First-principles data

orthorhombic MoNbSi4TiV (Pmm2, No. 25) (2 + 2 superlattice) was studied in PBEsol, where its average distance from Mo to its 10 nearest neighbors equals 2.690 Å. Within r²SCAN, orthorhombic ordered Mo0.5W0.5GeSi (Cmm2, No. 35) (2 + 2 superlattice) is found to have an average distance from Mo to its 10 nearest neighbors of 2.660 Å.